| Crystal | Symmetry | System | Theory | Remark | Result |
|---|---|---|---|---|---|
| tantalum mononitride (TaN) | P-62m, hexagonal | boron at an interstitial site (B$_{\mathrm{i}}$), most stable, B replaces an N atom and kicks it out, 1 N around B, host N displaced off lattice sites | r2SCAN | - | shortest B-N distance 1.59 Å; distance of B from the nearest ideal N site (a vacated one) 0.35 Å |
| BN | P63mc | wurtzite structure, in tension along [2-1-10], other stresses relaxed | r2SCAN | past the first instability in r2SCAN | shortest B-N distance (among the unstrained crystal's neighbours, at the highest stress) 1.51 Å; longest B-N distance (among the unstrained crystal's neighbours, at the highest stress) 1.82 Å |